First-principles data

Task: estimate the r2SCAN meta-GGA result for a freestanding [100]-oriented nanowire, 1.19 nm in diameter, of NiSi [Pnma] (48 atoms per unit cell, composition Ni24Si24, T = 300 K, transport along the wire axis, projected onto atomic spheres).
Answer: share of the ballistic conductance (on the undercoordinated atoms) 64.0 %

Q: What does r2SCAN meta-GGA give for a freestanding [100]-oriented nanowire, 0.8 nm in diameter, of MoSi2 [I4/mmm] (12 atoms per unit cell, composition Mo4Si8, T = 300 K, transport along the wire axis, projected onto atomic spheres) (remark: another spin state competes)?
A: The share of the ballistic conductance (on the undercoordinated atoms) is 98.0 %.

Task: estimate the r2SCAN meta-GGA result for a suspended (111)-oriented film, 1.82 nm in thickness, of Mo [Im-3m] (20-layer slab at 300 K, current in the [10-1] direction, from site projections within atomic spheres).
Answer: share of the ballistic conductance (layer 1 from the top) 6.7 %, share of the ballistic conductance (layer 2 from the top) 4.5 %, share of the ballistic conductance (layer 3 from the top) 6.6 %, share of the ballistic conductance (layer 4 from the top) 4.4 %, share of the ballistic conductance (layer 5 from the top) 4.2 % and share of the ballistic conductance (layer 6 from the top) 4.6 %

Task: estimate the r2SCAN meta-GGA result for a freestanding [111]-oriented nanowire, 0.99 nm in diameter, of Nb [Im-3m] (12 atoms per unit cell, T = 300 K, transport along the wire axis, projected onto atomic spheres) (remark: the relaxation wasn't fully converged; magnetic here, unlike the bulk, perhaps spuriously; functionals differ widely on its moments).
Answer: share of the ballistic conductance (on the undercoordinated atoms) 88.0 %

Q: What does r2SCAN meta-GGA give for a suspended (100)-oriented film, 1.16 nm in thickness, of Ir [Fm-3m] (slab of 6 atomic layers, ordered Cl adlayer (6.7 atoms/nm²) on the top surface, 300 K, transport along [011], projected onto atomic spheres)?
A: The share of the ballistic conductance (layer 6 from the top) is 19.0 %.

Q: What does DFT (PBEsol) give for a suspended (110)-oriented film, 1.2 nm in thickness, of AlCo [Pm-3m] (6-layer slab at 300 K, current in the [001] direction, from site projections within atomic spheres)?
A: The share of the ballistic conductance (layer 1 from the top, Al/Co) is 27.2 %, the share of the ballistic conductance (layer 2 from the top, Al/Co) is 13.1 % and the share of the ballistic conductance (layer 3 from the top, Al/Co) is 9.7 %.

Q: What does r2SCAN meta-GGA give for a suspended (0001)-oriented film, 1.71 nm in thickness, of Ru [P6_3/mmc] (slab of 8 atomic layers, ordered H adlayer (7.9 atoms/nm²) on the top surface, 300 K, transport along [11-20], projected onto atomic spheres)?
A: The share of the ballistic conductance (on the adsorbed H) is 0.1 %, the share of the ballistic conductance (layer 1 from the top) is 16.0 %, the share of the ballistic conductance (layer 2 from the top) is 10.9 %, the share of the ballistic conductance (layer 3 from the top) is 10.4 %, the share of the ballistic conductance (layer 4 from the top) is 11.9 % and the share of the ballistic conductance (layer 5 from the top) is 11.4 %.

Task: estimate the r2SCAN meta-GGA result for a free-standing 0.95 nm thick (100) film of Rh [Fm-3m] (5 atomic layers, 300 K, current along [011], by projection on atomic spheres).
Answer: share of the ballistic conductance (layer 1 from the top) 21.0 %, share of the ballistic conductance (layer 2 from the top) 20.6 % and share of the ballistic conductance (layer 3 from the top) 16.8 %

Task: estimate the r2SCAN meta-GGA result for a suspended (111)-oriented film, 3.03 nm in thickness, of AlIr [Pm-3m] (35 atomic planes, both outermost planes Al, [10-1] transport at 300 K, from projections onto atom-centered spheres).
Answer: share of the ballistic conductance (layer 1 from the top, Al) 1.5 %, share of the ballistic conductance (layer 2 from the top, Ir) 10.6 %, share of the ballistic conductance (layer 3 from the top, Al) 0.8 %, share of the ballistic conductance (layer 4 from the top, Ir) 5.8 %, share of the ballistic conductance (layer 5 from the top, Al) 0.2 % and share of the ballistic conductance (layer 6 from the top, Ir) 5.1 %

Task: estimate the r2SCAN meta-GGA result for a suspended (100)-oriented film, 0.75 nm in thickness, of AlRu [Pm-3m] (5-atomic-layer slab, Al termination on both surfaces, ordered H overlayer adsorbed on the upper one at a coverage of 5.6 atoms/nm², 300 K, current ∥ [010], atomic-sphere projection).
Answer: share of the ballistic conductance (on the adsorbed H) 0.3 %, share of the ballistic conductance (layer 1 from the top, Al) 2.0 %, share of the ballistic conductance (layer 2 from the top, Ru) 63.6 %, share of the ballistic conductance (layer 3 from the top, Al) 1.4 %, share of the ballistic conductance (layer 4 from the top, Ru) 31.3 % and share of the ballistic conductance (layer 5 from the top, Al) 1.3 %

Task: estimate the r2SCAN meta-GGA result for a suspended (111)-oriented film, 0.83 nm in thickness, of Cu [Fm-3m] (4-layer slab at 300 K, current in the [10-1] direction, from site projections within atomic spheres).
Answer: share of the ballistic conductance (layer 1 from the top) 25.9 % and share of the ballistic conductance (layer 2 from the top) 24.1 %

Task: estimate the r2SCAN meta-GGA result for a free-standing 2.98 nm thick (100) film of Ta [Im-3m] (18 atomic layers, 300 K, current along [001], by projection on atomic spheres).
Answer: share of the ballistic conductance (layer 7 from the top) 6.5 %, share of the ballistic conductance (layer 8 from the top) 6.3 % and share of the ballistic conductance (layer 9 from the top) 6.3 %

Task: estimate the r2SCAN meta-GGA result for a suspended (001)-oriented film, 1.77 nm in thickness, of NbAs [I4_1md] (12 atomic layers thick, inequivalent surfaces, Nb termination on top, 300 K, current along the high-conductivity in-plane <100> axis, atomic-sphere projection) (remark: magnetic here, unlike the bulk, perhaps spuriously).
Answer: share of the ballistic conductance (layer 7 from the top, Nb) 12.2 %, share of the ballistic conductance (layer 8 from the top, As) 1.5 %, share of the ballistic conductance (layer 9 from the top, Nb) 9.5 %, share of the ballistic conductance (layer 10 from the top, As) 2.0 %, share of the ballistic conductance (layer 11 from the top, Nb) 11.8 % and share of the ballistic conductance (layer 12 from the top, As) 11.0 %

Q: What does r2SCAN meta-GGA give for a freestanding [111]-oriented nanowire, 0.75 nm in diameter, of AlPt [P2_13] (26 atoms per unit cell, composition Al13Pt13, T = 300 K, transport along the wire axis, projected onto atomic spheres) (remark: partly reconstructed from the ideal cut; very sensitive to the Fermi level)?
A: The share of the ballistic conductance (on the undercoordinated atoms) is 99.0 %.

Q: What does r2SCAN meta-GGA give for a suspended (111)-oriented film, 0.74 nm in thickness, of AlNi [Pm-3m] (9-atomic-layer slab, Al termination on both surfaces, ordered H overlayer adsorbed on the upper one at a coverage of 7.1 atoms/nm², 300 K, current ∥ [10-1], atomic-sphere projection)?
A: The share of the ballistic conductance (on the adsorbed H) is 0.4 %, the share of the ballistic conductance (layer 1 from the top, Al) is 3.5 %, the share of the ballistic conductance (layer 2 from the top, Ni) is 17.2 %, the share of the ballistic conductance (layer 3 from the top, Al) is 2.8 %, the share of the ballistic conductance (layer 4 from the top, Ni) is 28.8 % and the share of the ballistic conductance (layer 5 from the top, Al) is 1.5 %.

Task: estimate the r2SCAN meta-GGA result for a suspended (110)-oriented film, 1.3 nm in thickness, of ScAl3 [Pm-3m] (9 atomic planes, both outermost planes Al, [001] transport at 300 K, from projections onto atom-centered spheres).
Answer: share of the ballistic conductance (layer 1 from the top, Al) 6.6 %, share of the ballistic conductance (layer 2 from the top, Al/Sc) 19.6 %, share of the ballistic conductance (layer 3 from the top, Al) 4.7 %, share of the ballistic conductance (layer 4 from the top, Al/Sc) 16.7 %, share of the ballistic conductance (layer 5 from the top, Al) 4.9 % and share of the ballistic conductance (layer 6 from the top, Al/Sc) 16.7 %